Crystal, Case, Functional, Remark, "Zero-point energy of the transition state minus that of the reactant state, with hydrogen [eV]", ΔZPE of the forward barrier for D [eV], Zero-point contribution to the barrier of the back reaction with hydrogen [eV], "Zero-point shift of the backward barrier, ²H [eV]", ΔZPE of reaction for H [eV], ZPE correction to the reaction energy (D) [eV]
an N dangling bond (backed by two Si) near the interface of nitrided SiO2 on Si(001), "1.9 Å into the amorphous SiO2 from interface 2, total charge +1, reaction: N-H + H on an anion → bare N + H2", r2SCAN, one path at one site in one model; only H's modes are counted; not checked against measurements, -0.360, -0.255, -0.060, -0.042, -0.301, -0.213